{"formula": "hydroxylated monoclinic HfO2(-111) surface (2.3 terminal OH/nm², 2.3 bridging OH/nm²)", "case": "surface Hf atom (bonded to 7 O and H; 2.0 Å below the adsorbate-free surface's top heavy atom) beside intact adsorbed SiH3(NMe2), θ = 0.76 nm⁻²", "xc": "PBEsol ΔSCF on r2SCAN+rVV10 geometries", "remark": "its lab check passed, but had no case like this; less sure for a transition metal in a compound", "Hf 4f7/2 chemical shift referenced to the substrate's own Hf 4f7/2 line [eV]": 0.09}